{"formula": "A-La2O3", "case": "missing O atom complexed with a missing O atom (v_O–v_O), charge +1, spin 1/2, on the O site with 6 La at a mean 2.73 Å and the O site with 4 La at a mean 2.39 Å, about Cs symmetry, nucleus: La with 5 O at 2.32 to 2.77 Å, 4.09 Å from the atom with the most spin, mean of 2 alike", "xc": "DD-PBE0 on HSE06 geometries", "remark": "hardly checked against measurements for such a metal; the orbital term is left out, and may be large; the isotropic part lacks core polarization", "A_iso(¹³⁹La) [MHz]": -25.5, "axial component T of the ¹³⁹La A-tensor (A∥ = a_iso + 2T) [MHz]": 24.0}